DFT results

Pd3Te(110) [#82], slab thickness = 14.4 Å by rev-vdW-DF2 => DOS near EF (about ±0.2 eV) 0.450 states/eV per atom
Y4ZnC2Bi(11-20) [#187], slab thickness = 5.4 Å by HSE06 => DOS near EF (about ±0.2 eV) 0.415 states/eV per atom
NbWMo2(100) [#71], slab thickness = 7.9 Å by HSE06 => DOS near EF (about ±0.2 eV) 0.633 states/eV per atom
Ti3TaNb, (110)-oriented film, ca. 10 Å thick, in the ordered crystal's own setting by HSE06 => DOS near EF (about ±0.2 eV) 1.052 states/eV per atom
VAu3 [P4/nmm] by HSE06 => DOS near EF (about ±0.2 eV) 0.477 states/eV per atom
Nb3V3Pt2 [R32], (10-10) surface, 6.1 Å film by PBEsol => DOS near EF (about ±0.2 eV) 1.337 states/eV per atom
IrPd3As8(0001) [#148], slab thickness = 3.5 Å by HISS => DOS near EF (about ±0.2 eV) 0.364 states/eV per atom
TaNiAl2(110) [#123], slab thickness = 10.0 Å by TASK => DOS near EF (about ±0.2 eV) 0.401 states/eV per atom
Sc3SiSe, (100)-oriented film, thickness ≈ 15 Å, indices referred to the ordered cell, Ga substituted for the outermost Sc by HSE06 => DOS near EF (about ±0.2 eV) 0.452 states/eV per atom
CoPtSe4 [#10], 2D form, 1-layer by LDA => DOS near EF (about ±0.2 eV) 0.940 states/eV per atom
YRh2Ga2 [P4/nmm], (100) surface, 4.2 Å film by LDA (remark: doubtful) => DOS near EF (about ±0.2 eV) 0.572 states/eV per atom
CoPd2 [I4/mmm], (001) surface, 5.5 Å film by HSE06 => DOS near EF (about ±0.2 eV) 0.276 states/eV per atom, spin polarization near EF -12.20 %, maximum local spin moment 2.472 μB